First-principles data

With LDA, we obtain for selenium incorporated on the oxygen sublattice (site 4 of 4) in monoclinic BaH2O7Br2 [C2/c] (1 of 14 replaced) (remark: doubtful: it includes the strain energy of another functional's geometry) a substitution energy E_sub of 2.94 eV.